DFT results

When the entrance-channel complex of the gas-phase RhF6 + Ga(CH3)3 → Rh(CH3)F5 + Ga(CH3)2F exchange reaction (spin-3/2 state) is calculated with ωB97X-D3(BJ), the gallium–fluorine distance for the bond that the reaction forms is 2.04 Å and the MBO of the Ga–F bond that forms in the reaction is 0.33.